Simulation summary

crystal  symmetry  case  theory  result
Sr4SeS3  Pm-3m  -  DFT (PBE)  average volume per atom 29 Å³ per atom
bridgmanite (MgSiO₃)  Pnma, orthorhombic  V_O⁰ defect (3-fold site), 40-atom supercell  DFT (PBEsol)  largest displacement magnitude among host-lattice atoms 0.115 Å
trigonal TlAlPAs (112̄0) surface  P3m1, trigonal  thickness t = 8.2 Å  DFT (PBEsol)  E_vac − E_VBM 5.2 eV
TiNbCN  P-6m2  -  r2SCAN meta-GGA  E_form -1.2 eV atom⁻¹
CuAu-type NaBi  -  -  DFT (PBEsol)  D(E) averaged from about 0.4 eV below to about 0.4 eV above E_F 0.380 states/eV per atom
TiAl5  P-62m  -  EAM (force field)  average volume per atom 17 Å³ per atom
ScIn3C3  P-6m2  (11-20) surface, 9.5 Å film  PET-OMat-S (machine-learned potential)  E_surf 0.2 J/m^2
NbSe₂  -  As_Se defect in a sheet, biaxial strain ε_∥ = -0.75%, As doping level 7.14%  DFT-LDA  D(E) averaged from about 0.4 eV below to about 0.4 eV above E_F 0.693 states/eV per atom